Calculated properties

Within PET-OMat-S (machine-learned potential), MoV2Te4 (C2/m) is found to have a G_VRH of 20.80 GPa, a VRH Young's modulus of 55.22 GPa, a ν_VRH of 0.328, a longitudinal wave velocity of the polycrystalline aggregate of 3.397 km s⁻¹, a transverse elastic wave velocity in the polycrystal of 1.720 km s⁻¹ and a Debye temperature derived from elastic moduli of 199.3 K.
Within HSE06, Hg2ZnMgTe4 (No. 121) is found to have a theoretical band gap Eg of 1.1 eV.